First-principles data

Task: estimate the MEAM (force field) result for MnFe3 (space group R-3m) (remark: without LO-TO splitting).
Answer: highest phonon wavenumber at q = 0 (without LO–TO splitting) 277 cm^-1

Q: What does revPBE+D3 give for trigonal elemental selenium (space group P3221) (-0.75% uniaxial strain along [11-20]) (remark: without LO-TO splitting)?
A: The highest phonon wavenumber at q = 0 (without LO–TO splitting) is 212 cm^-1.
In experiments on unstrained Se (trigonal selenium, P3121), the highest zone-centre phonon is 237 cm⁻¹ (single crystal, A1, Raman).